Computed values

crystal, case, method, DOS within ~0.2 eV of E_F [states/eV per atom]
NbIr, "(101) film, about 9 Å thick", PBEsol+SOC, 0.918